DFT results

monoclinic IGZO (P2/m, monoclinic), Al replacing Zn next to the O self-interstitial, cation-ordered structure, total magnetic moment 0 μB for q = +1 and 1 μB for q = 0, metastable configuration at q = +1 / HSE (remark: a lower electronic state was found; one charge is never the lowest (negative U); from an extrapolated curve; such values missed their lab check) / Franck–Condon energy E$_{FC}$ in final charge state 0, from the ground-state geometry of initial charge state +1 3.88 eV